Calculated properties

Formula; System; Method; Remark; VRH bulk modulus [GPa]; Isotropic aggregate shear modulus, (GV + GR)/2 [GPa]
dual cation-doped m-ZrO2 (P21/c) with Al on 3.12% and Y on 3.12% of cation sites and charge-compensating vacancies on 1.56% of O sites; σ = 0, single SQS configuration, Zr30AlYO63; r2SCAN+rVV10; not checked against measurements; 175; 92
polar orthorhombic (Pca21) ZrO2 with In on 6.25% of the cation sites and Ta on 6.25% of the cation sites; stress-free, one quasi-random Zr28In2Ta2O64 cell; r2SCAN+rVV10; not checked against measurements; 205; 106
Pca2_1 Hf0.5Zr0.5O2:(Gd,Ce) with 12.5% Gd and 6.25% Ce on the cation sublattice and 3.12% charge-compensating V_O on the O sublattice; σ = 0, single SQS configuration, Hf13Zr13Gd4Ce2O62; r2SCAN+rVV10; "not checked against measurements; the polar phase is strongly distorted; a more distorted form of the stress-free polar phase is lower"; 212; 82
monoclinic (P21/c) HfO2 with uncompensated vacancies on 3.12% of the O sites; stress-free, Hf32O62 cell; r2SCAN+rVV10; not checked against measurements; 185; 101
polar o-Hf0.5Zr0.5O2 with 18.8% of the cations replaced by Dy and 4.69% of the O sites left vacant as compensation; σ = 0, single SQS configuration, Hf13Zr13Dy6O61; LDA; "not checked against measurements; the polar phase is strongly distorted; a more distorted form of the stress-free polar phase is lower; uncertain, as one strain is very soft"; 204; 81
Pca2_1 ZrO2:(La,Al) with 3.12% La and 3.12% Al on the cation sublattice and 1.56% charge-compensating V_O on the O sublattice; σ = 0, single SQS configuration, Zr30LaAlO63; HSE06; not checked against measurements; 191; 101
polar orthorhombic (Pca21) ZrO2 with N on 3.12% of the anion sites and H on 3.12% of the anion sites; variable-cell relaxation to zero stress, Zr32O60N2H2 supercell; LDA; not checked against measurements; 227; 106
polar o-HfO2 with 12.5% of the cations replaced by Sc and 3.12% of the O sites left vacant as compensation; σ = 0, single SQS configuration, Hf28Sc4O62; LDA; not checked against measurements; 228; 103
polar orthorhombic (Pca21) ZrO2 with La on 3.12% of the cation sites and Ta on 3.12% of the cation sites; σ = 0, single SQS configuration, Zr30LaTaO64; HSE06; not checked against measurements; 199; 104
polar orthorhombic (Pca21) ZrO2 with Sr on 3.12% of the cation sites and Mo on 3.12% of the cation sites; σ = 0, single SQS configuration, Zr30SrMoO64; HSE06; not checked against measurements; 165; 90
polar orthorhombic (Pca21) ZrO2 with Y on 12.5% of the cation sites and compensating vacancies on 3.12% of the O sites, with the dopants filling adjacent cation planes in turn, normal to the polar phase's a axis; stress-free, Zr28Y4O62 cell; r2SCAN; "not checked against measurements; the polar phase is strongly distorted"; 195; 85
polar orthorhombic (Pca21) ZrO2 with Ca on 6.25% of the cation sites and W on 6.25% of the cation sites; σ = 0, single SQS configuration, Zr28Ca2W2O64; LDA; not checked against measurements; 211; 102